First-principles data

rev-vdW-DF2 predicts that the reaction MoCl4* + Al* → MoCl3* + AlCl* on Mo(321) precovered with 5.4 Al per nm² (1.11 nm² of surface per periodic cell) (remark: this method missed its lab check on clean surfaces' barriers; it may split as it lands; only an estimate, as no saddle converged) has an activation energy relative to the separately adsorbed reactants of 0.70 eV.

r2SCAN on r2SCAN+rVV10 geometries predicts that a Si atom (bonded to 2 N and 2 C) of intact adsorbed SiMe2(NMe2)2 on clean Cu2O(111) surface (adsorbed at a surface density of 0.81 × 10¹⁴ per cm²) (remark: another termination may be more stable; the surface is metastable, as it has a lower form) has a ground-state partial charge on Si from Bader analysis of 2.91 e, a Bader charge of Si with the core hole (hole charge included) of 2.32 e and a gain in QTAIM electron population of the adsorbate due to the core hole (exaggerates the charge transfer) of 0.17.

r2SCAN+rVV10 predicts that a C atom (in a molecule with no bond to the surface; bonded to 2 H, N and C; one of 3 alike) of intact adsorbed NEt3 on silicon (100) surface (2×1) whose dimers each carry one hydrogen atom and one OH group, with all the groups on the same side of the row (adsorbed at a surface density of 0.85 × 10¹⁴ per cm²) (remark: the surface is metastable, as it has a lower form) has a min. C-H bond distance of 1.09 Å, a largest bonded C–H distance of 1.10 Å, a carbon–nitrogen bond length of 1.48 Å, a bonded C–C distance of 1.52 Å and a z coordinate relative to the highest non-hydrogen atom of the slab without adsorbate of 2.5 Å.

RPBE//rev-vdW-DF2 gives the decomposition SiCl2SiCl3* → SiCl3* + SiCl2* on Si/Ti-terminated C54-structured TiSi2(131) (axes a < b < c) (remark: not checked against measurements) a ΔE_rxn (species adsorbed separately) of -1.28 eV.

r2SCAN+rVV10//rev-vdW-DF2 gives Cl transfer to the surface (SiCl4* → SiCl3* + Cl*) on the Si-terminated Mo3Si(110) slab with a preadsorbed Br layer of 7.4 atoms nm⁻² (1.35 nm² of surface per periodic cell) (remark: the same calculation in rev-vdW-DF2 missed its lab check on clean surfaces' barriers; the saddle has no imaginary mode on a rigid slab; the layer rearranges into a higher form than its reference, and a lower one may exist; a lower path may have been missed) an E_TS − E_IS, with the adsorbed reactant as initial state of 2.73 eV and an energy of the activated complex relative to the reactant in the gas phase of 2.36 eV.

DFT-r2SCAN predicts that As on Ge's site next to Si on Ge's site in diamond-cubic Ge in Fd-3m (at the measured lattice, charge +1, C3v symmetry, local vibrational mode: the highest of 2, 2-fold degenerate) has an ω_harm of 385 cm^-1, a harmonic vibrational frequency (64-site supercell, single k-point) of 386 cm^-1 and a harmonic LVM frequency ω with ³⁰Si instead of ²⁸Si as the defect Si atom of 375 cm^-1.

r2SCAN+rVV10 on rescaled r2SCAN geometries gives the V_Ni–He complex in orthorhombic Ni2Si (dinickel silicide) in No. 62 (minimum-energy site among the crystallographically distinct Ni positions) (remark: not checked against measurements; includes the vacancy's move to another kind of site) a log10 of the vacancy concentration per host atom required to trap 50% of the He at 100 °C of -41.1, a log10 of the vacancy concentration per host atom required to trap 50% of the He at 400 °C of -23.1 and a log10 of the vacancy concentration per host atom required to trap 50% of the He at 800 °C of -14.7.

optB86b-vdW predicts that a parallel bilayer of CdI2-type ZnCl2 sliding from AbC AbC to AbC BcA stacking (site letters run upward through the stack, cations lowercase and anions uppercase) (remark: not checked against measurements; this method probably binds layers somewhat too strongly) has an E_b in AbC AbC stacking of 16.97 meV/Å², an energy barrier for sliding out of AbC AbC stacking of 10.52 meV per unit cell, an energy barrier per unit area for interlayer sliding away from AbC AbC stacking of 0.969 meV/Å² and a barrier to interlayer sliding from the AbC BcA stacking order of 9.40 meV per unit cell.

DFT-r2SCAN gives a Ga atom (bonded to 4 O; 3.74 Å from the defect) at interstitial H (charge +1; as a hydroxyl; nearest metals Zn at 2.4 Å, Zn at 2.4 Å, Zn at 2.6 Å, Ga at 2.8 Å and Zn at 2.8 Å) in amorphous In-Ga-Zn-O (In:Ga:Zn = 1:3:6) (remark: not checked against measurements; a learned potential made the glass; includes a lasting rearrangement of the glass; without the cell's charged background, about 0.2 eV higher per unit of positive charge; with the core hole its sign may differ) a Ga 1s BE shift (initial state only) vs. mean Ga BE of the defect-free film of -0.24 eV and a Ga 1s BE shift (initial state only, same atom, defective minus pristine) of -0.32 eV.

DD-r2SCAN + one-dimensional multiphonon theory with HSE06 coupling predicts that a substitutional scandium impurity at the silicon site paired with a vacant silicon site in 4H-silicon carbide (both defects at cubic (k) sites of the Si sublattice, net magnetic moment 2 μB at q = -1 and 3 μB at q = -2, not the lowest-energy form but a metastable one at q = -2) (remark: the same atoms are lower as another defect; the spin is unsure; a lower electronic state was found; the pair isn't bound at some charges; the carrier changes its orbital on the way; one vibration describes it poorly; such values missed their lab check badly, and real capture can be far faster) has an electron trapping cross-section at room temperature, direct multiphonon mechanism, trap charge -1 before capture of 4.5e-18 cm².

r2SCAN-D4//ωB97X-D3(BJ) gives the gas-phase reaction between Al(C2H5)3 and CF3 yielding Al(C2H4)(C2H5)2 and CHF3 by abstraction an enthalpy of reaction at 298 K of -80.6 kJ/mol.

r2SCAN ΔSCF on r2SCAN+rVV10 geometries predicts that a surface Ru atom (bonded to 2 H and 9 Ru, and to Si of the adsorbate; 0.1 Å above the adsorbate-free surface's top heavy atom; one of 2 alike) beside intact adsorbed SiCl2 on 1 ML H(fcc)/Ru(0001) (adsorbed at a surface density of 0.99 × 10¹⁴ per cm²) (remark: its lab check passed, but had no case like this; a bond of the surface opens) has a Ru 3d5/2 core-level binding energy (CLBE, Fermi-level reference, aligned to one measured peak) of 279.80 eV, a Ru 3d5/2 core-level shift with respect to the substrate line of -0.20 eV, an initial-state contribution to the substrate-referenced ruthenium 3d5/2 binding-energy shift of -0.28 eV and a final-state term of ΔE_B(Ru 3d5/2) relative to the substrate peak of 0.08 eV.

transition-state theory on ωB97M-V//r2SCAN+rVV10 with a CCSD(T) cluster correction predicts that the reaction H(g) + SiH2Cl* → SiH2* + HCl(g) (abstraction by a radical) at a surface C atom on otherwise H-covered diamond(110) (a neighbouring C bears H, 1.07 nm² cell) (remark: r2SCAN+rVV10 missed its lab check on barriers) has a log10 of the gas-surface reaction rate in s⁻¹ per free site at a reactant gas pressure of 1 Torr and 700 °C of 2.1, a log10 of the gas-surface reaction rate in s⁻¹ per free site at a reactant gas pressure of 1 Torr and 900 °C of 2.7 and a log10 of the gas-surface reaction rate in s⁻¹ per free site at a reactant gas pressure of 1 Torr and 1100 °C of 3.1.

HSE06//r2SCAN+rVV10 predicts that the reaction H2O(g) → O(surface) + H2(g) on initially bare InP(110), after adsorbing 24.5 O per nm² (1.47 nm² cell) (remark: r2SCAN+rVV10 missed its lab check on metals; a rebuilt layer, which a real surface needn't reach) has an average reaction energy from zero to this coverage of -0.27 eV.

r2SCAN on HSE06 geometries gives a substitutional sulfur impurity at the oxygen site paired with a copper interstitial defect in m-hafnium oxide (charge 0, spin 1/2, on the O site with 3 Hf at a mean 2.08 Å, about C1 symmetry, nucleus: O with 1 Cu at 1.98 Å and 3 Hf at 2.10 to 2.18 Å, 1.98 Å from the atom with the most spin) (remark: this charge is never the stable one; in a test radical the isotropic part was over 25% off the all-electron value) an isotropic hyperfine interaction with the oxygen-17 nucleus of -30.6 MHz and an anisotropic part b of the ¹⁷O hyperfine interaction (A∥ = a_iso + 2b) of -9.81 MHz.

detailed balance with unit sticking on optB88-vdW//rev-vdW-DF2 predicts that Ti(N(CH3)2)2Cl2 adsorbed on Si/Ti-terminated Ti5Si3(0001) (remark: the same calculation in rev-vdW-DF2 missed its lab check on binding energies) has a log10 of the rate constant for desorption in s⁻¹ at 200 °C of -14.9, a log10 of the rate constant for desorption in s⁻¹ at 300 °C of -8.7 and a log10 of the rate constant for desorption in s⁻¹ at 400 °C of -4.4.

r2SCAN on HSE06 geometries predicts that interstitial Ir in zinc-blende GaAs in F-43m (charge +2, spin 1/2, about Cs symmetry, nucleus: Ga with 1 Ir at 2.43 Å, 3 As at 2.66 to 2.74 Å and 3 Ga at 2.67 to 2.70 Å, part of the defect, 2.43 Å from the atom with the most spin) (remark: the isotropic part lacks core polarization; in a test radical the isotropic part was over 25% off the all-electron value) has a Fermi contact term for ⁶⁹Ga of -22.4 MHz and an axial hyperfine coupling constant b of ⁶⁹Ga (with A∥ = a + 2b) of 1.91 MHz.

ωB97M-V//ωB97X-D3(BJ) predicts that the gas-phase protolysis MoHCp2I + HI → MoCp2I2 + H2 (remark: this method missed its lab check on activation energies) has an enthalpy barrier at 298 K with respect to the free reactants on the singlet potential energy surface of 100.2 kJ/mol.

HSE06 ΔSCF on r2SCAN+rVV10 geometries predicts that an N atom (in C9H17HfN2; bonded to 2 C and Hf; one of 2 alike) of reacted HfCp(NMe2)3 (split into C9H17HfN2 (on Ge) and C2H6N (on Si)) on clean Si0.5Ge0.5(100)-p(2×2) with buckled dimers (adsorbed at a surface density of 0.82 × 10¹⁴ per cm²) (remark: not checked against measurements; one random arrangement of the alloy; other products may be lower) has a core-level N 1s binding-energy shift relative to N bonded to 2 C and Hf in gaseous HfCp(NMe2)3, a mean over 3 such atoms of 0.23 eV.

LDA on PBEsol geometries predicts that Ti24W36N40 with an amorphous structure (melt-quench model) (remark: its elements have begun to separate, so it may depend on the cell's size; a learned potential made the glass) has a Fermi-level density of states of 0.46 states/(eV atom).

PBEsol on HSE06 geometries predicts that Co on Zr's site in monoclinic ZrO2 in P21/c (charge +1, spin 2, about C1 symmetry, nucleus: Co with 6 O at 1.73 to 2.19 Å, part of the defect and with the most spin) (remark: not checked against measurements; a lower, rearranged state exists; the ground state is unsure; another electronic state than HSE06's) has a cobalt-59 electric quadrupole coupling constant eQV_zz/h of 88.8 MHz.

ωB97M-V/SMD//B3LYP-D4 predicts that the aqueous cleavage of the Si-O bond of Si(CH2CH2CF3)(OH)2-OSiH3 (a cluster model of a low-k film or a silane's monolayer) by OH⁻ (3 extra explicit H2O, [etchant] = 1 M, associative pathway) (remark: this method missed its lab check; the change with temperature is unreliable) has a ΔG‡(80 °C, largest rise from reactants or any earlier minimum) of 55.9 kJ/mol and a log10 k (Eyring, per bond, k in s⁻¹, 80 °C, 1 M etchant) of 4.6.

DFT-r2SCAN predicts that Fe on N's site in TiAlN2 in I41/amd (an ordered alloy) has a net Bader charge of iron of -1.71 e, a Fe site moment, m(Fe) of 0 μB, a relaxation volume of 10.6 Å^3, a minimum Fe-Ti distance of 2.08 Å, a minimum Fe-Al distance of 2.12 Å and a minimum Fe-N distance of 2.30 Å.

RPBE on rescaled r2SCAN geometries gives F trapped at a vacancy of Zr in ZrC in Fm-3m (F next to 5 Zr and 2 C, host C displaced off the lattice sites, including the vacancy's formation, F taken from HF with release of H2, removed Zr referred to the pure element) (remark: not checked against measurements) a solution energy without ZPE correction of 5.20 eV and an energy of solution corrected for zero-point vibrations using r2SCAN frequencies of 5.14 eV.

RPBE on r2SCAN geometries gives a substitutional hafnium impurity at the scandium site in cubic intermetallic ScAl in No. 221 (remark: not checked against measurements) a dissolution energy of Hf with elemental bulk Hf and Sc as reference states of 0.47 eV.

HSE06 on r2SCAN geometries gives an In atom (bonded to 6 O; 2.96 Å from the defect) at an O vacancy (charge +2; the missing O was bonded to 1 In and 2 Ga; nearest metals Ga at 1.9 Å, Ga at 2.3 Å, In at 2.5 Å, In at 3.0 Å and Ga at 3.2 Å) in amorphous In-Ga-Zn-O (In:Ga:Zn = 2:3:1) (remark: such values missed their lab check, which had only other elements; a learned potential made the glass) a ¹¹⁵In quadrupolar coupling constant C_Q of -198 MHz.

DFT-HSE06 gives a substitutional zinc impurity at the aluminum site paired with a substitutional zirconium impurity at the aluminum site in corundum (alumina) (charge +1, spin 1/2, about C1 symmetry, nucleus: Al with 6 O at 1.85 to 1.96 Å, 1.93 Å from the atom with the most spin) a ²⁷Al C_Q of 4.06 MHz, a η_EFG of 0.75, a net unpaired spin inside the atomic Voronoi polyhedron of -0.005 electrons, an integrated s spin density inside the atomic PAW sphere of -0.002 electrons, a p-projected spin magnetization within the atom's PAW sphere of -0.003 electrons and a d-projected spin magnetization within the atom's PAW sphere of -0.001 electrons.

DFT-PBEsol gives cubic Fe (iron) in No. 229 (pure shear stress on the (112) plane in the [11-1] direction) a stiffness of the softest long-wavelength acoustic mode at a shear strain of 21% of 10.2 GPa.

PBE0-D3(BJ)//ωB97X-D3(BJ) predicts that IrH(PF3)3 + H2O → IrH2(OH)(PF3)3 (gas phase, oxidative addition) (remark: the same calculation in ωB97M-V missed its lab check on activation energies) has an enthalpy barrier at 298 K with respect to the free reactants on the singlet potential energy surface of 96.8 kJ/mol.

r2SCAN+rVV10//rev-vdW-DF2 gives OH adsorbed on the mixed aluminum/rhodium-terminated (110) face of RhAl already covered with 6.9 Al(CH3) species per square nanometer (1.01 nm² of surface per periodic cell) (remark: the same calculation in rev-vdW-DF2 missed its lab check on clean surfaces; the surface itself rearranges; the layer rearranges into a higher form than its reference, and a lower one may exist; an adsorbed state may be short-lived) a formation energy w.r.t. H2O(g) + H2(g) of 0.08 eV and a weakening of adsorption relative to the clean surface (positive if weaker) of 0.84 eV.

RPBE on r2SCAN geometries predicts that Ge on Nb's site in NbN in P-6m2 (remark: not checked against measurements) has a dissolution energy of Ge with elemental bulk Ge and Nb as reference states of 4.30 eV.

LAK on r2SCAN geometries predicts that an In atom (bonded to 5 O; 3.96 Å from the defect) at an O vacancy holding two H (charge 0; as two H on metals; the missing O was bonded to 3 In; nearest metals In at 1.8 Å, In at 2.2 Å, In at 2.3 Å, In at 3.1 Å and In at 3.3 Å) in amorphous In-Zn oxide (In:Zn = 5:1) (remark: such values missed their lab check, which had only other elements; a learned potential made the glass; includes a lasting rearrangement of the glass) has a ¹¹⁵In quadrupolar coupling constant C_Q of -153 MHz.